DFT results

La3NbO4Se2F2 (Pnma), O vacancy, site 4c at 0.28 0.25 0.4 by r²SCAN with HSE06 band edges (remark: further charges may be stable; By its imaginary polar vibration the perfect crystal would distort at 0 K, and these numbers are for the undistorted form) -> PL band width W(300 K) for hole capture by the +1 state 0.55 eV
ordered Ga0.25Al0.75N (#31), Vac_Ga center by r²SCAN with HSE06 band edges -> FWHM at 300 K of the luminescence from electron capture by a centre of charge -2 0.57 eV
ZrSiO4 (zirconium orthosilicate) (#141), Vac_O center by r²SCAN with HSE06 band edges (remark: further charges may be stable) -> FWHM at 300 K of the luminescence from electron capture by a centre of charge +1 0.73 eV
CdCu2GeTe2Se2 (#5), Vac_Ge center by r²SCAN+rVV10 with HSE06 band edges (remark: further charges may be stable) -> PL band width W(300 K) for hole capture by the +1 state 0.21 eV